Simulation summary

Within r²SCAN+rVV10, the reaction Si-O + H2O → Si-OH + H-O of one molecule with one Si-O bond in porous OSG (SiCOH) with CH3/Si = 2/3 (Si27C18O45H54 cell) (at one 1.63 Å bond picked for a low product, with the attacked Si bonded to 3 O and 1 C, and the leaving O to 2 Si at an angle of 160° to the bond, before the molecule comes) (remark: the glass is a bond-switching model) is found to have a net Bader charge of the silicon atom under attack of 3.16 e and a Bader effective charge of the departing O atom of -1.66 e. the reaction Al(dmap)Cl* → Al(dmap)* + Cl* on Al/Ni-terminated NiAl(110) (dmap: 1-dimethylamino-2-propoxide) was studied in harmonic transition-state theory on optB88-vdW//rev-vdW-DF2 (remark: the same calculation in rev-vdW-DF2 missed its lab check on barriers; a lower minimum than the products' lies just after the saddle), where its log10 of the reverse reaction rate per site in s⁻¹ at unit coverages and 300 °C equals 13.1. The etch step (*O)SiF3 + CHF3(g) → *OCHF2 + SiF4(g) (CHF3 breaking the last Si-O back bond; once the site has reacted with 2 HF) on α-cristobalite SiO2(101) slab terminated by 4.9 single Si–OH groups per nm² of surface (1.63 nm² cell) was studied in RPBE//r²SCAN+rVV10 (remark: not checked against measurements), where its energy of adsorption before reaction (negative = favourable) equals 0.05 eV, its relative energy of the separated products (separated reactants = 0) equals -0.11 eV, its E(separated products) − E(separated reactants) at the best site found equals -0.18 eV, its reaction energy from separated reactants to adsorbed products equals 0.17 eV and its desorption energy of the gas-phase product equals -0.28 eV. Within HSE06 on r²SCAN geometries, an O atom (bonded to 2 In, 1 Ga and 1 Zn at 1.89 to 2.29 Å) in a-InGaZnO4 obtained at a quenching rate of 270 K ps⁻¹ (defect-free, quenched sample 3) (remark: such values missed their lab check; a learned potential made the glass; the sign means little, as η is near 1) is found to have a nuclear quadrupole coupling constant C_Q of ¹⁷O of 2.37 MHz.